DFT results

crystal & space group & case & method & remark & result \\
\hline
Ag$_2$In & - & (101) thin film, ≈8-Å-thick layer, film plane {610} in the underlying cubic frame & DFT-PBEsol & - & work function φ 4.33 eV \\
CaMgIn & P-62m & (10-10) surface, 6.9 Å film & SG4 & doubtful & N(E) within ~0.2 eV of E$_F$ 0.822 states/eV per atom \\
Sn$_2$Ge$_3$Te$_5$(010) & Cm & slab thickness = 8.5 Å & HISS & - & theoretical bandgap energy 0.97 eV \\
Sn5SSe4 & C2/m & (100) surface, 6.0 Å film & DFT (r2SCAN) & - & ionization potential (IP) 4.97 eV \\
Mn$_2$VS$_4$(001) & C2/m & slab thickness = 5.2 Å & PET-OMat-S (machine-learned potential) & - & surface energy 0.87 J/m² \\
In$_5$AlP$_4$Sb$_2$ & P1 & Ru-on-In substitution (site 1 of 5), 1 out of 20 & DFT (r2SCAN) & doubtful & substitution energy E$_{sub}$ 1.16 eV \\
ScNb$_2$Al & P4/mmm & Mg-on-Sc substitution, 1 out of 8 & hybrid DFT (HSE06) & - & N(E) within ~0.4 eV of E$_F$ 0.606 states/eV per atom \\
SrWO$_4$(010) & P2/c & slab thickness = 17.3 Å & DFT-PBEsol & - & theoretical bandgap energy 3.50 eV \\